At the r2SCAN level, a Zn atom (bonded to 5 O at 1.98 to 2.47 Å) in amorphous 5:1:6 indium-gallium-zinc oxide (pristine structure from quench run 6) (remark: such values missed their lab check; a learned potential made the glass) shows a quadrupole coupling C_Q of ⁶⁷Zn of -22.6 MHz and a field-gradient asymmetry η of 0.77.
According to HSE06 on r2SCAN geometries, a Zn atom (bonded to 4 O; 2.76 Å from the defect) at an O vacancy holding one H (charge -1; as H on metal; the missing O was bonded to 2 Ga and 2 Zn; nearest metals Ga at 1.7 Å, Zn at 2.1 Å, Ga at 2.3 Å, Zn at 2.4 Å and Zn at 2.8 Å) in amorphous Ga-Zn oxide (Ga:Zn = 1:1) (remark: such values missed their lab check; a learned potential made the glass; it may ionize in a larger cell; metals trap two of the electrons) has a quadrupole coupling C_Q of ⁶⁷Zn of -14.5 MHz.
According to r2SCAN, a Zn atom (bonded to 3 O at 1.83 to 1.94 Å) in amorphous 2:3:1 indium-gallium-zinc oxide (pristine structure from quench run 6) (remark: such values missed their lab check; a learned potential made the glass) has a quadrupole coupling C_Q of ⁶⁷Zn of 57.4 MHz and a field-gradient asymmetry η of 0.45.
At the LAK on r2SCAN geometries level, a Zn atom (bonded to 4 O; 3.45 Å from the defect) at an O vacancy (charge 0; the missing O was bonded to 1 In, 1 Ga and 1 Zn; nearest metals Ga at 1.4 Å, Zn at 1.6 Å, In at 2.1 Å, Zn at 3.3 Å and Zn at 3.4 Å) in amorphous 5:1:3 indium-gallium-zinc oxide (remark: such values missed their lab check; a learned potential made the glass) shows a quadrupole coupling C_Q of ⁶⁷Zn of -20.5 MHz.
At the r2SCAN level, a Zn atom (bonded to 4 O and 1 H; to 5 O without the defect; 2.11 Å from the defect) at an O vacancy with one H 2.5 Å away (charge -1; as H on metal; the missing O was bonded to 2 In, 1 Ga and 1 Zn; the metals nearest to the vacant site are In at 1.8 Å, In at 1.9 Å, Ga at 2.3 Å, Zn at 2.5 Å and Zn at 3.7 Å) in amorphous 1:3:2 indium-gallium-zinc oxide (remark: such values missed their lab check; a learned potential made the glass; metals trap two of the electrons, and in HSE06 such forms are almost never as stable as charge +1) shows a quadrupole coupling C_Q of ⁶⁷Zn of 11.7 MHz and a field-gradient asymmetry η of 0.81.
At the LAK on r2SCAN geometries level, a Zn atom (with a share of the trapped electrons; neighbours O at 1.99, 2.00 and 2.12 Å; nearest metal Ga at 2.43 Å; 2.71 Å from the defect) at interstitial H (charge -1; as a hydroxyl; nearest metals Zn at 2.4 Å, Zn at 2.6 Å, Zn at 2.7 Å, Zn at 2.7 Å and Zn at 2.7 Å) in non-crystalline Ga-Zn oxide of metal composition Ga:Zn = 1:5 (remark: such values missed their lab check; a learned potential made the glass; metals trap two of the electrons, and in HSE06 such forms are almost never as stable as charge +1; includes a lasting rearrangement of the glass) shows a quadrupole coupling C_Q of ⁶⁷Zn of -22.2 MHz and a field-gradient asymmetry η of 0.81.
At the r2SCAN level, a Zn atom (bonded to 4 O; 2.49 Å from the defect) at interstitial H (charge -1; as a hydroxyl; nearest metals Zn at 2.5 Å, In at 2.5 Å, Zn at 2.5 Å, Zn at 2.6 Å and In at 2.7 Å) in amorphous 2:1:3 indium-gallium-zinc oxide (remark: such values missed their lab check; a learned potential made the glass; it may ionize in a larger cell; metals trap two of the electrons, and in HSE06 such forms are almost never as stable as charge +1) shows a quadrupole coupling C_Q of ⁶⁷Zn of 23.2 MHz and a field-gradient asymmetry η of 0.84.
According to LAK on r2SCAN geometries, a Zn atom (bonded to 4 O; 2.80 Å from the defect) at interstitial H (charge +1; as a hydroxyl; nearest metals Zn at 2.3 Å, Ga at 2.4 Å, Zn at 2.8 Å, Ga at 3.0 Å and Ga at 3.1 Å) in non-crystalline Ga-Zn oxide of metal composition Ga:Zn = 2:1 (remark: such values missed their lab check; a learned potential made the glass) has a quadrupole coupling C_Q of ⁶⁷Zn of -9.2 MHz.
At the HSE06 on r2SCAN geometries level, a Zn atom (bonded to 4 O at 1.98 to 1.99 Å) in non-crystalline In-Zn oxide of metal composition In:Zn = 1:2 (pristine structure from quench run 7) (remark: such values missed their lab check; a learned potential made the glass; the sign means little, as η is near 1) shows a quadrupole coupling C_Q of ⁶⁷Zn of 11.9 MHz.
According to HSE06 on r2SCAN geometries, a Zn atom (bonded to 4 O; to 5 O without the defect; 2.20 Å from the defect) at an O vacancy holding two H (charge +2; as one H on metal and a hydroxyl; the missing O was bonded to 2 In and 2 Zn; nearest metals In at 2.1 Å, In at 2.1 Å, Zn at 2.2 Å, Zn at 2.5 Å and Ga at 3.4 Å) in amorphous InGaZnO$_4$ generated with a cooling rate of 3 K/ps (remark: such values missed their lab check; a learned potential made the glass) has a quadrupole coupling C_Q of ⁶⁷Zn of 29.2 MHz.
At the HSE06 on r2SCAN geometries level, a Zn atom (bonded to 4 O; 3.93 Å from the defect) at an O vacancy with one H 3.6 Å away (charge -1; as H on metal; the missing O was bonded to 4 Zn; the metals nearest to the vacant site are Zn at 1.6 Å, In at 1.6 Å, Zn at 1.9 Å, Zn at 3.3 Å and Zn at 3.5 Å) in amorphous 1:3:6 indium-gallium-zinc oxide (remark: such values missed their lab check; a learned potential made the glass; metals trap two of the electrons, and in HSE06 such forms are almost never as stable as charge +1) shows a quadrupole coupling C_Q of ⁶⁷Zn of 27.4 MHz.
At the LAK on r2SCAN geometries level, a Zn atom (bonded to 5 O; 3.72 Å from the defect) at an O vacancy (charge +2; the missing O was bonded to 3 In and 1 Zn; nearest metals In at 2.0 Å, Zn at 2.2 Å, In at 2.4 Å, In at 2.5 Å and In at 3.5 Å) in non-crystalline In-Zn oxide of metal composition In:Zn = 1:1 (remark: such values missed their lab check; a learned potential made the glass) shows a quadrupole coupling C_Q of ⁶⁷Zn of -28.8 MHz.
According to HSE06 on r2SCAN geometries, a Zn atom (bonded to 4 O; 2.93 Å from the defect) at an O vacancy holding two H (charge +2; as one H on metal and a hydroxyl; the missing O was bonded to 1 In, 1 Ga and 1 Zn; nearest metals Ga at 2.1 Å, Zn at 2.2 Å, In at 2.7 Å, Ga at 2.8 Å and Zn at 3.1 Å) in amorphous In-Ga-Zn oxide (In:Ga:Zn = 1:4:1) (remark: such values missed their lab check; a learned potential made the glass) has a quadrupole coupling C_Q of ⁶⁷Zn of 18.8 MHz.
According to r2SCAN, a Zn atom (bonded to 4 O at 1.86 to 2.01 Å) in amorphous 1:1:2 indium-gallium-zinc oxide (pristine structure from quench run 8) (remark: such values missed their lab check; a learned potential made the glass) has a quadrupole coupling C_Q of ⁶⁷Zn of -17.8 MHz and a field-gradient asymmetry η of 0.70.
According to LAK on r2SCAN geometries, a Zn atom (bonded to 4 O; to 5 O without the defect; 3.40 Å from the defect) at an O vacancy holding one H (charge -1; as H on metal; the missing O was bonded to 1 Ga and 3 Zn; nearest metals Zn at 1.8 Å, Zn at 1.9 Å, Ga at 2.3 Å, Zn at 2.4 Å and Zn at 3.3 Å) in non-crystalline Ga-Zn oxide of metal composition Ga:Zn = 1:2 (remark: such values missed their lab check; a learned potential made the glass; metals trap two of the electrons, and in HSE06 such forms are almost never as stable as charge +1; includes a lasting rearrangement of the glass; the sign means little, as η is near 1) has a quadrupole coupling C_Q of ⁶⁷Zn of 26.5 MHz.
At the LAK on r2SCAN geometries level, a Zn atom (with a share of the trapped electrons; neighbours O at 1.94, 1.97 and 2.01 Å; nearest metal In at 2.50 Å; 3.86 Å from the defect) at interstitial H (charge -1; as a hydroxyl; nearest metals Zn at 2.5 Å, Zn at 2.6 Å, Zn at 2.6 Å, Zn at 2.7 Å and In at 2.7 Å) in non-crystalline In-Zn oxide of metal composition In:Zn = 1:5 (remark: such values missed their lab check; a learned potential made the glass; it may ionize in a larger cell; metals trap two of the electrons, and in HSE06 such forms are almost never as stable as charge +1; includes a lasting rearrangement of the glass; the sign means little, as η is near 1) shows a quadrupole coupling C_Q of ⁶⁷Zn of 12.5 MHz and a field-gradient asymmetry η of 0.96.
According to r2SCAN, a Zn atom (bonded to 4 O; 3.94 Å from the defect) at an O vacancy holding one H (charge -1; as H on metal; the missing O was bonded to 1 In and 2 Zn; nearest metals Zn at 1.6 Å, Zn at 1.8 Å, In at 1.8 Å, In at 2.8 Å and Zn at 2.8 Å) in amorphous 1:1:4 indium-gallium-zinc oxide (remark: such values missed their lab check; a learned potential made the glass; metals trap two of the electrons, and in HSE06 such forms are almost never as stable as charge +1; the sign means little, as η is near 1) has a quadrupole coupling C_Q of ⁶⁷Zn of -12.0 MHz and a field-gradient asymmetry η of 0.93.
At the HSE06 on r2SCAN geometries level, a Zn atom (with a share of the trapped electrons; neighbours O at 1.94, 1.95 and 2.20 Å; nearest metal In at 2.61 Å; 4.12 Å from the defect) at interstitial H (charge -1; as a hydroxyl; nearest metals Ga at 2.4 Å, In at 2.5 Å, Ga at 2.7 Å, Zn at 2.7 Å and In at 2.7 Å) in amorphous In-Ga-Zn oxide (In:Ga:Zn = 2:1:1) (remark: such values missed their lab check; a learned potential made the glass; metals trap two of the electrons, and in HSE06 such forms are almost never as stable as charge +1; includes a lasting rearrangement of the glass; the sign means little, as η is near 1) shows a quadrupole coupling C_Q of ⁶⁷Zn of 24.1 MHz and a field-gradient asymmetry η of 0.94.
According to r2SCAN, a Zn atom (bonded to 5 O; to 4 O without the defect; 3.30 Å from the defect) at interstitial H (charge +1; as a hydroxyl; nearest metals Ga at 2.4 Å, Zn at 2.5 Å, Ga at 3.0 Å, Ga at 3.1 Å and Ga at 3.2 Å) in non-crystalline Ga-Zn oxide of metal composition Ga:Zn = 5:1 (remark: such values missed their lab check; a learned potential made the glass) has a quadrupole coupling C_Q of ⁶⁷Zn of 22.6 MHz and a field-gradient asymmetry η of 0.73.
At the r2SCAN level, a Zn atom (with a share of the trapped electrons; neighbours O at 1.93 and 2.05 Å; nearest metal Zn at 2.58 Å; 1.93 Å from the defect) at an O vacancy holding one H (charge -1; as H on metal; the missing O was bonded to 2 In and 2 Zn; nearest metals Zn at 1.9 Å, In at 1.9 Å, Zn at 2.1 Å, In at 2.4 Å and Zn at 2.7 Å) in non-crystalline In-Zn oxide of metal composition In:Zn = 1:3 (remark: such values missed their lab check; a learned potential made the glass; it may ionize in a larger cell; metals trap two of the electrons, and in HSE06 such forms are almost never as stable as charge +1) shows a quadrupole coupling C_Q of ⁶⁷Zn of 37.7 MHz and a field-gradient asymmetry η of 0.68.
At the HSE06 on r2SCAN geometries level, a Zn atom (bonded to 5 O at 2.01 to 2.19 Å) in non-crystalline In-Zn oxide of metal composition In:Zn = 5:1 (pristine structure from quench run 5) (remark: such values missed their lab check; a learned potential made the glass) shows a quadrupole coupling C_Q of ⁶⁷Zn of -9.1 MHz.
At the HSE06 on r2SCAN geometries level, a Zn atom (bonded to 4 O at 1.89 to 2.09 Å) in amorphous 1:2:1 indium-gallium-zinc oxide (pristine structure from quench run 7) (remark: such values missed their lab check; a learned potential made the glass) shows a quadrupole coupling C_Q of ⁶⁷Zn of -28.6 MHz.